DFT results

At the DFT-r2SCAN level, a Zn atom (bonded to 4 O at 1.92 to 2.02 Å) (the lower in coupling of 2 such) in amorphous In-Zn oxide (In:Zn = 1:3) (defect-free, quenched sample 6) (remark: such values missed their lab check; a learned potential made the glass) shows an electric quadrupole interaction constant C_Q(⁶⁷Zn) of 7.4 MHz and an asymmetry ηQ of the quadrupole coupling tensor of 0.85.
According to DFT-r2SCAN, tantalum in place of an ruthenium atom in amorphous Ru50Ti50 (mean over sites) (remark: this method missed its lab check; a learned potential made the glass; only 2 sites gave a value; sites were chosen for an easy hop of the host's atom) has a relative activation energy for vacancy hopping vs Ru (barrier difference less binding) of 0.29 eV.
At the DFT-r2SCAN level, S on O's site next to interstitial Ga in β-Ga2O3 (space group C2/m) (charge +3, on the Ga site with 4 O at 1.84 to 1.87 Å and the O site with 3 Ga at 1.84 to 1.94 Å, atom: Ga with 4 O at 1.75 to 1.90 Å and 1 Ga at 2.60 Å, part of the defect) shows a net Bader charge on Ga in the ground state of 1.85 e.
According to rev-vdW-DF2, the SiBr3–ScSi(010) adsorption system (scandium/silicon surface termination, Miller indices in the c < a < b setting) (remark: this method missed its lab check) has a formation energy E_f with respect to gaseous HBr, SiH4 and H2 of -4.96 eV.
According to r²SCAN ΔSCF on r²SCAN+rVV10 geometries, a surface Ta atom (bonded to 5 N, and to 2 C of the adsorbate; 0.6 Å below the adsorbate-free surface's top heavy atom; one of 2 alike) beside intact adsorbed benzene on bare cubic TaN(100), distorted (coverage 0.65 per nm²) (remark: its lab check passed, but had no case like this; the thin slab distorts; the surface is metastable, as it has a lower form; the slab is probably too thin, so it may be 0.4 eV off) has a Ta 4f7/2 CLS relative to the substrate component of -0.10 eV, a Ta 4f7/2 BE shift from the substrate line (initial-state part only) of -0.16 eV and a final-state (screening) contribution to the Ta 4f7/2 binding energy shift from the substrate line of 0.06 eV.
According to DFT-HSE06, O-site S complexed with the Si vacancy in alpha-quartz silica (space group P3221) (in its lowest form at each charge) (remark: depends on the cell's size; not checked against measurements) has a lowest eigenvalue of the elastic dipole tensor in charge state 0 (positive for lattice expansion) of -22.5 eV, a middle principal value of the elastic dipole tensor Pij at q = 0 (positive = expands the crystal) of 2.3 eV and an elastic dipole tensor, max. principal value (q = 0, > 0 for expansion) of 3.4 eV.
At the r²SCAN+rVV10//rev-vdW-DF2 level, AlHF2/NiAl(100) (Al-terminated) (remark: the same calculation in rev-vdW-DF2 missed its lab check) shows an Ead (negative = bound) of -2.89 eV and a formation energy, ΔE_form, using solid Al, HF gas and H2 gas as references of -5.06 eV.
According to DFT-HSE06, Mg-site Ti in B1 magnesium oxide (charge 0, spin 1, about C2h symmetry, nucleus: Ti with 6 O at 2.14 to 2.19 Å, part of the defect and with the most spin) (remark: transition-metal guests' couplings missed their lab check; much of the isotropic part may be the PAW potential's error; the orbital term is left out, and may be large) has a principal value of A(⁴⁷Ti) with the smallest magnitude of 25.6 MHz, an intermediate-magnitude principal value of the ⁴⁷Ti hyperfine tensor of 44.9 MHz, a ⁴⁷Ti hyperfine matrix eigenvalue with the largest absolute value of 47.7 MHz and a core-polarization contribution to the ⁴⁷Ti isotropic hyperfine coupling of 50.8 MHz.
According to r²SCAN+rVV10, the reaction Si-H + NH3 → Si-NH2 + H2 of one molecule with one Si-H bond in amorphous H12Si108 (a-Si:H, 10 at.% H) (at one 1.5 Å bond picked for a low transition state, with the attacked Si bonded to H at 1.50, Si at 2.32, Si at 2.36 and Si at 2.37 Å, and the leaving H to 1 Si, with the molecule beside it, before it reacts) (remark: a learned potential made the glass) has an attacked-Si Bader charge of 0.72 e, a q_Bader(leaving H) of -0.64 e, a net Bader charge on the reacting molecule's N of -1.20 e and a net Bader charge on the transferring H of 0.39 e.
At the transition-state theory on PBEsol level, a single Nb adatom at a close-packed step on Nb(110) (remark: the same calculation in r2SCAN+rVV10 missed its lab check on barriers; the prefactor is assumed, and may be tenfold off) shows a frequency per pathway of exchange descent at the step edge at 25 °C of 4.7e+07 s⁻¹, a frequency per pathway of exchange descent at the step edge at 100 °C of 3.7e+08 s⁻¹, a frequency per pathway of exchange descent at the step edge at 250 °C of 4e+09 s⁻¹ and a frequency per pathway of exchange descent at the step edge at 400 °C of 1.5e+10 s⁻¹.
According to DFT-r2SCAN, a single interstitial Zn atom in a-Zn2SiO4 (charge +2, Fermi level at mid-gap, mean over cells' lowest sites) (remark: not checked against measurements; a learned potential made the glass) has a solution energy with bulk zinc as the reference state of -1.08 eV and a solution energy relative to a free Zn atom of -2.55 eV.
At the LAK with a full core hole on r²SCAN geometries level, an O atom (neighbours Zn at 1.89 Å (which has 3 O), In at 2.11 Å (5 O), In at 2.17 Å (5 O); 2.7 Å from the defect) at an O vacancy (charge 0; the missing O was bonded to 2 Ga and 1 Zn; nearest metals Ga at 1.4 Å, Ga at 1.6 Å, Zn at 2.2 Å, Ga at 3.3 Å and In at 3.3 Å) in underdense amorphous InGaZnO4 of density 5.24 g/cm³ (1 eV broadening, energy scale calibrated to ZnO's measured peak) (remark: such values missed their lab check; a learned potential made the glass) shows a X-ray absorption onset E_onset at the O K edge (0.25 Mb criterion) of 531.37 eV, an absorption-weighted mean photon energy ⟨E⟩ at the O K edge from 528 to 548 eV of 538.10 eV, a X-ray absorption peak energy Ep (O K edge, 1st of 2 peaks) of 533.0 eV and an energy of the 2nd of 2 maxima in the oxygen K-edge X-ray absorption spectrum of 536.5 eV.